1. MgIn4N5 (I-4), start: PBEsol: G₀W₀@PBEsol Fermi-level renormalisation factor Z from one-shot GW on PBEsol 0.57, G0W0 band narrowing at the Fermi level (PBEsol starting point) 2 %, G0W0 occupied bandwidth (PBEsol starting point) 5.36 eV